Calculated properties

We ran r²SCAN+U+rVV10 on monoclinic RbTlCoBr4 (P21/m) and found that its E(VB) − E(VB−1) in the spin channel of the valence-band maximum is 0.00 eV.
When RbGdHgSe3 (Cmcm) is calculated with r²SCAN+rVV10, the E(VB) − E(VB−1) in the spin channel of the valence-band maximum is 0.03 eV.
We ran r²SCAN+U on tetragonal MnGaTaO6 (P42nm) and found that its E(VB) − E(VB−1) in the spin channel of the valence-band maximum is 0.35 eV.
When FeP4O12 (P21) is calculated with r²SCAN+U, the E(VB) − E(VB−1) in the spin channel of the valence-band maximum is 0.00 eV.
We ran r²SCAN on trigonal Rb3Am(PO4)2 (P-3m1) and found that its E(VB) − E(VB−1) in the spin channel of the valence-band maximum is 0.00 eV.
We ran r²SCAN+U+rVV10 on rokühnite (FeCl2·2H2O) and found that its E(VB) − E(VB−1) in the spin channel of the valence-band maximum is 0.79 eV.
When monoclinic NiSn3F9 (Cc) is calculated with r²SCAN+U, the E(VB) − E(VB−1) in the spin channel of the valence-band maximum is 0.57 eV.
We ran r²SCAN+U+rVV10 on trigonal MnUI6 (P-31m) and found that its E(VB) − E(VB−1) in the spin channel of the valence-band maximum is 0.07 eV.